Fe2Pt2PdNi3 (#99), Zn_Ni (next to 4 Fe, 6 Ni and 2 Pd), on 1 of 12 sublattice sites by r2SCAN+rVV10 (remark: doubtful: it includes the strain energy of another functional's geometry) -> substitution energy -0.1 eV
YRu2Zn2C (#123), Cl_C, on 1 of 4 sublattice sites by r2SCAN+SOC (remark: doubtful: it includes the strain energy of another functional's geometry) -> substitution energy 0.8 eV
MgHgZn2Se4 (#121), Bi_Se, on 1 of 16 sublattice sites by N12 (remark: doubtful: it includes the strain energy of another functional's geometry) -> substitution energy 2.6 eV
Sn3Ge3Se2Te4 (P1), Ga substituting for Ge (site 3 of 3), 1 in 6 by PET-OMAD-S (machine-learned potential) (remark: doubtful: it includes the strain energy of another functional's geometry) -> substitution energy -0.2 eV
WAlO4 (#12), Hf_Al, on 1 of 6 sublattice sites by DFT-PBEsol (remark: doubtful: the cell's symmetry or starting geometry may have kept it from a lower structure) -> substitution energy 0.8 eV
full-Heusler HfNi2Sn (Fm-3m), Nb substituting for Hf, 1 in 8 by MS-B86bl (remark: doubtful: it includes the strain energy of another functional's geometry) -> substitution energy 1.1 eV
CsNaTiO3 (#63), Se_O (6-fold site), on 1 of 24 sublattice sites by DFT (r2SCAN) -> substitution energy 3.4 eV
Mg7Sb (#187), Cd_Mg (site 2 of 3), on 1 of 42 sublattice sites by PET-MAD-S 1.6 (machine-learned potential) -> substitution energy -0.1 eV
Li4TeO5 (P-1), S substituting for O (site 5 of 5), 1 in 20 by PBEsol+D3(BJ) (remark: doubtful: it includes the strain energy of another functional's geometry) -> substitution energy 3.4 eV
CdZnO2 (R3m), N substituting for O (next to 3 Cd and 1 Zn), 1 in 16 by MACE-MPA-0 (machine-learned potential) -> substitution energy 4.4 eV
YNi3Cu2 (#191), Co_Cu, on 1 of 12 sublattice sites by PET-OMat-S (machine-learned potential) -> substitution energy 0.2 eV
BaCuAs (P213), La substituting for Ba, 1 in 16 by r2SCAN+rVV10 -> substitution energy 0.4 eV
Sc3Pd2Zn7 (#12), Pt_Pd, on 1 of 6 sublattice sites by PET-OMat-S (machine-learned potential) -> substitution energy -0.3 eV
Li8N2Te (#109), Bi_Te, on 1 of 4 sublattice sites by DFT-PBEsol -> substitution energy 2.2 eV
InAl3AsSb3 (Amm2), Ga substituting for Al (next to 1 As and 3 Sb), 1 in 12 by hybrid DFT (HSE06) (remark: doubtful: it includes the strain energy of another functional's geometry) -> substitution energy 0.2 eV
HfSnGe2O8 (#12), S_O (next to 1 Ge, 1 Hf and 1 Sn), on 1 of 24 sublattice sites by DFT (LDA) (remark: doubtful: it includes the strain energy of another functional's geometry) -> substitution energy 5.2 eV
MgHgZnS3 (C2), Bi substituting for Hg, 1 in 5 by DFT (r2SCAN) -> substitution energy 1.6 eV
Pd9NiSn2 (#123), Al_Sn, on 1 of 4 sublattice sites by hybrid DFT (HSE06) (remark: doubtful: it includes the strain energy of another functional's geometry) -> substitution energy -2.2 eV
WInO4 (P21/c), N substituting for O (2-fold site), 1 in 16 by DFT (r2SCAN) -> substitution energy 2.4 eV
W2S2SeTe (#156), Po_Te (site 1 of 2), on 1 of 8 sublattice sites by optB88-vdW (remark: doubtful: it includes the strain energy of another functional's geometry) -> substitution energy 0.7 eV
AlB2-type magnesium diboride, Nb_Mg, on 1 of 8 sublattice sites by AM05 (remark: doubtful: it includes the strain energy of another functional's geometry) -> substitution energy -1.8 eV
SrYF5 (#15), Br_F (2-fold site), on 1 of 20 sublattice sites by SevenNet-l3i5 (machine-learned potential) -> substitution energy 3.7 eV
MnFeCo3Ni3 (Pmmm), Cr substituting for Mn, 1 in 4 by DFT (r2SCAN) (remark: doubtful: the cells may differ in a second way, such as a distortion that only some of them made, so their differences needn't come from the stated change) -> substitution energy 1.0 eV
Pt4Ni3Al2 (#12), Co_Pt (next to 4 Al, 4 Ni and 4 Pt), on 1 of 16 sublattice sites by DFT (r2SCAN) (remark: doubtful: the cells may be in different spin or electronic states, so their differences needn't come from the stated change) -> substitution energy 0.4 eV